Computed values

Crystal; Case; Theory; Remark; Reaction energy (each species adsorbed separately) [eV]
decomposition of Mo(PF₃)₂* to Mo(PF₃)* + PF₃* on the Si-terminated (10-11) facet of hexagonal-phase MoSi₂; -; r2SCAN+rVV10//rev-vdW-DF2; this method puts whole depositions too far uphill; 0.47
reaction Mo((CH3)3CN)* → Mo* + (CH3)3CN* on Mo(110) precovered with 10.7 O per nm²; lateral cell area: 1.12 nm²; rev-vdW-DF2; "this method puts whole depositions too far uphill; the layer rearranges into a higher form than its reference, and a lower one may exist; the layer has a lower arrangement that the search missed"; -0.48